- interstitial C near the interface of SiO2 on 4H-SiC(1-100), 1.1 Å into the amorphous SiO2 from interface 1, bonded to 1 C + 1 O at charge +2, bonded to 1 O + 2 Si at charge -2, Fermi level at the VBM of 4H-SiC, against graphite: r²SCAN (remark: one site in one model; includes a wider rearrangement of the stack; the defect moves or rebonds away from this site; not checked against measurements) formation energy (charge +2) 1.99 eV, formation energy (charge -2) 8.83 eV
- bcc Mo symmetric tilt Σ9 (221)/[1-10] GB with Ta solute, preferred segregation site, areal solute density 1/0.89 nm⁻²: r²SCAN shortest Ta-Mo distance from the solute 2.75 Å, Bader charge of the Ta solute 0.76 e, Voronoi volume of the Ta solute 19.2 Å³
- SiMe3F adsorbed on Si(100)-(2×1), with one Cl on each dimer atom, molecularly adsorbed at 0.85 per nm²: ωB97M-V//r2SCAN+rVV10 (remark: not checked against measurements) adsorption energy (negative if bound) -0.31 eV
- clean (110) surface of RuAl, surface Ru atom (bonded to H, 6 Al and 4 Ru, and to Si of the adsorbate; 0.1 Å above the adsorbate-free surface's top heavy atom; one of 2 alike) beside reacted SiH3(NEt2) (split into C4H11NSi (on Al and Ru) and 2 × H (on Ru)), at a coverage of 1.00/nm²: RPBE ΔSCF on r2SCAN+rVV10 geometries (remark: its lab check passed, but had no case like this; other products may be lower) core-level Ru 3d5/2 binding-energy shift (relative to the substrate's own line) 0.27 eV
- O2 adsorbate on the clean (111) surface of nickel, coverage 1.20 per nm², reacted: split into 2 × O (on Ni), 1 O-O bond opened: rev-vdW-DF2 (remark: the same calculation in r2SCAN+rVV10 missed its lab check; other products may be lower) reactive adsorption energy from the gas (negative if exothermic) -4.77 eV
- the gas-phase reaction Ti(NiPr2)(OMe)3 → TiH(OMe)3 + iPrN=CMe2: r2SCAN-D4//PBE0-D3(BJ) (remark: not checked against measurements) reaction enthalpy at 298 K 167.8 kJ/mol
- adsorbate-free Ta(110), Cl atom (bonded to 3 Ta of the surface) of reacted HCl (split into Cl (on Ta) and H (on Ta)), at a coverage of 0.81/nm²: r2SCAN ΔSCF on r2SCAN+rVV10 geometries (remark: not checked against measurements; other products may be lower) core-level Cl 2p3/2 binding-energy shift (relative to Cl bonded to H in gaseous HCl, after adding the adsorbate-free surface's work function) -2.71 eV, initial-state part of the Cl 2p3/2 shift (relative to Cl bonded to H in gaseous HCl, after adding the adsorbate-free surface's work function) 1.55 eV, final-state (screening) part of the Cl 2p3/2 shift (relative to Cl bonded to H in gaseous HCl, after adding the adsorbate-free surface's work function) -4.26 eV
- vacancy-compensated Sc-doped ZrO2 (monoclinic, P21/c) with 6.25% Sc on cation sites and 1.56% vacancies on O sites, ε_xx = ε_yy = -1% referred to the polar phase's (001) plane, this phase's own lowest-energy orientation, one SQS realization, Zr30Sc2O63: LDA (remark: not checked against measurements) energy relative to the polar Pca21 film -29.1 meV per formula unit